Calculated properties

| compound | symmetry | system | theory | remark | result |
|---|---|---|---|---|---|
| α-aluminium oxide | No. 167 | Mg–Hf defect pair (Mg(Al)–Hf(Al)), charge -1, spin 1/2, about C3 symmetry, nucleus: Al with 6 O at 1.82 to 2.00 Å, 2.9 Å from the atom with the most spin, mean of 3 alike | HSE06 hybrid DFT | - | aluminum-27 nuclear quadrupole coupling eQV_zz/h 4.07 MHz; electric field gradient asymmetry parameter 0.45; site spin magnetisation (Voronoi-cell integration) 0.003 electrons; N_s↑ − N_s↓ in the atom's PAW sphere 0.001 electrons; d-projected spin magnetization within the atom's PAW sphere 0.001 electrons |
| wurtzite aluminum nitride | No. 186 | Pt dopant on an Al site, charge +2, spin 1/2, about Cs symmetry, nucleus: Al with 4 N at 1.85 to 1.94 Å, 2.97 Å from the atom with the most spin, mean of 2 alike | HSE06 hybrid DFT | - | aluminum-27 nuclear quadrupole coupling eQV_zz/h 8.32 MHz; electric field gradient asymmetry parameter 0.76; site spin magnetisation (Voronoi-cell integration) 0.000 electrons; N_s↑ − N_s↓ in the atom's PAW sphere -0.001 electrons; spin-up minus spin-down p occupation in the atom's PAW sphere -0.001 electrons; d-projected spin magnetization within the atom's PAW sphere 0.001 electrons |
| A-type lanthanum(III) oxide | - | Al–Al defect pair (Al(La)–Al(La)), charge +1, spin 1/2, about C1 symmetry, nucleus: Al with 4 O at 1.77 to 1.86 Å and 1 Al at 2.65 Å, part of the defect, 5.96 Å from the atom with the most spin | HSE06 hybrid DFT | - | aluminum-27 nuclear quadrupole coupling eQV_zz/h 12.2 MHz; electric field gradient asymmetry parameter 0.26; site spin magnetisation (Voronoi-cell integration) 0.000 electrons |
| h-boron nitride | - | B–Al defect pair (B(N)–Al(B)), at the measured lattice, charge +1, spin 1/2, about Cs symmetry, nucleus: Al with 3 N at 1.77 to 1.99 Å, part of the defect, 2.19 Å from the atom with the most spin | DD-PBE0 on HSE06 geometries | the sign means little, as η is near 1 | aluminum-27 nuclear quadrupole coupling eQV_zz/h 15.9 MHz |